Nb [Im-3m], B trapped at a vacancy, vacancies in equilibrium, under 1 bar each of B2H6 and H2, if no compound forms; RPBE on rescaled r²SCAN geometries (remark: not checked against measurements); log10 of the boron solubility (atoms per host atom) at 100 °C: -11.2; log10 of the boron solubility (atoms per host atom) at 400 °C: -2.8
Zr [P63/mmc], B trapped at a vacancy, vacancies in equilibrium, under 1 bar each of B2H6 and H2, if no compound forms; PBEsol on rescaled r²SCAN geometries (remark: not checked against measurements; a site further from the vacancy may bind it more; beyond the dilute limit, so only a formal value); log10 of the boron solubility (atoms per host atom) at 800 °C: -1.6
MoSi2 [I4/mmm], interstitial B, under 1 bar each of B2H6 and H2, if no compound forms; DFT (r2SCAN) (remark: not checked against measurements); log10 of the boron solubility (atoms per host atom) at 100 °C: -22.3; log10 of the boron solubility (atoms per host atom) at 400 °C: -10.2; log10 of the boron solubility (atoms per host atom) at 800 °C: -4.4
VC [Fm-3m], interstitial B, under 1 bar each of B2H6 and H2, if no compound forms; DFT (r2SCAN) (remark: not checked against measurements; run without spin, though r2SCAN would give the crystal moments); log10 of the boron solubility (atoms per host atom) at 100 °C: -18.2; log10 of the boron solubility (atoms per host atom) at 400 °C: -7.9; log10 of the boron solubility (atoms per host atom) at 800 °C: -3.0